transition-state theory on ωB97M-V//r2SCAN+rVV10 gives the reaction [C4H9O3P]H* + HfCp2Me2 → [C4H9O3P]Hf(C5H5)2Me* + CH4 (HfCp2Me2 = bis(cyclopentadienyl)dimethylhafnium) at a full inhibitor layer of butylphosphonic acid (bound by BuPO3H2 + OH* → PC4H10O3* + H2O; 3.4 per nm²), less one molecule per cell, on amorphous SiO2 with 4.1 OH per nm² (1.45 nm² cell, gas at 10 Pa) (remark: not checked against measurements; one patch of a glass that a learned potential made; the slab has a lower form; with estimated vibrations) an activation energy for reaction out of the adsorbed state from the Arrhenius equation at 250 °C of 0.63 eV, a log10 k_fwd (k_fwd in s⁻¹, adsorbed reactant) at 250 °C of 5.6, a log10 of the reverse rate constant in s⁻¹ at 250 °C of -16.6, an Ea for desorption of the gaseous product (Arrhenius, 250 °C) of 0.21 eV, a 250 °C desorption rate constant of the gaseous product, as log10(k/s⁻¹) of 10.5 and a log10 of the fraction of impinging molecules that react at 250 °C of -4.3.